First-principles data

Sn3HfO8 [R-3]; MACE-MPA-0 (machine-learned potential); lowest optical phonon at the zone centre (negative if imaginary): -113.5 cm⁻¹
Mn$_2$PI [R$\bar{3}$m, No. 166]; SevenNet-0 (machine-learned potential) (remark: not the ground state; doubtful: it relaxed to a cell whose proportions differ from the given one's by over 8%); lowest optical phonon at the zone centre (negative if imaginary): 13.53 cm⁻¹
Sn2SeTe [P4/mmm], on the lattice of Ge2SeTe; MACE-MPA-0 (machine-learned potential); lowest optical phonon at the zone centre (negative if imaginary): 27.95 cm⁻¹
CSi$_3$ [R3m, No. 160]; SevenNet-0 (machine-learned potential); lowest optical phonon at the zone centre (negative if imaginary): 160.6 cm⁻¹